BiSbSTe2 (space group R3m); PBEsol; formation energy: 0.00 eV/atom